formula  space group  case  theory  result
AlGaV2O8  #2  -  r2SCAN  calculated smallest direct gap 2.229 eV
Ru2CoNi2Al3  #160  +2% uniaxial deformation along [1-100]  PBEsol  magnetic moment 0.31 μB per atom